Simulation summary

[HSE06] wolframite-type MoMnO₄ (remark: without spin-orbit coupling): minimum vertical separation between the two lowest conduction bands near the CBM (HSE06, up to 5 eV) = 0.06 eV
[r2SCAN] Ba3CaIr2O9 in P-3m1, (01-12) surface: work function Φ = 3.9 eV
[Boltzmann equation in PBEsol] GdCu6O8I in Fm-3m, temperature: 300: average phonon linewidth-to-frequency ratio at 300 K from the Boltzmann transport equation with PBEsol = 1.10 %, ratio of off-diagonal to total phonon thermal conductivity at 300 K in a PBEsol BTE calculation = 3.00 %
[phonons at Γ and the response to a field (r²SCAN+rVV10)] Li₂PtO₂ (lithium platinum oxide) in Immm: DC dielectric constant specified in the AMSET settings = 13.4, effective polar optical phonon energy ħω_po = 63 meV